Task: estimate the GGA-PBEsol result for Mg1 Te3 Zn2 (P3m1).
Answer: calculated band gap 1.3 eV

Task: estimate the GGA-PBEsol result for TiSi (titanium monosilicide) (Cmmm) (+1.5% biaxial strain in the (001) plane).
Answer: density of states within about 0.2 eV of the Fermi level 0.565 states/eV per atom, energy relative to the unstrained cell 4.441 meV/atom and mean in-plane stress, positive in tension 3.015 GPa

Q: What does GGA-PBEsol give for Cd1 O4 Zn3 (P3m1) (+3% uniaxial strain along [0001]) (remark: without LO-TO splitting)?
A: The highest zone-center phonon is 555 cm-1.

Task: estimate the GGA-PBEsol result for SrCaZn4Bi4 (P2/m).
Answer: formation energy -0.3 eV/atom

Task: estimate the GGA-PBEsol result for GeSi7 (C2/m) (+1.5% biaxial strain in the (010) plane).
Answer: energy relative to the unstrained cell 5.616 meV/atom and mean in-plane stress, positive in tension 2.904 GPa

Task: estimate the HSE06@PBE result for a sheet of WMoS4 (+6% uniaxial strain in its plane, at right angles to a shortest lattice vector, other dimensions held).
Answer: calculated band gap 1.8 eV

Q: What does GGA-PBEsol give for Co1 Cu1 Li2 O4 (I-4m2) (remark: doubtful)?
A: The largest spin moment on one atom is 1.013 μB.

Q: What does GGA-PBE give for Ni4 O5 Zn1 (Immm) (+3% biaxial strain in the (001) plane, other dimensions held)?
A: The magnetic moment is 0.8 μB/atom.

Task: estimate the PET-OMAD-S (machine-learned potential) result for Ge5 N8 Si1 (R-3m).
Answer: volume 10 Å³/atom

Task: estimate the GGA-PBE result for ε-silver vanadium oxide (remark: doubtful).
Answer: electron effective mass 1.41 m_e

Task: estimate the PET-OMAD-S (machine-learned potential) result for Cd2 S1 Se1 (R-3m).
Answer: volume 21 Å³/atom

Q: What does vdW-DF-cx give for Mg1 O4 Sn3 (P4mm)?
A: The formation energy is -1.7 eV/atom.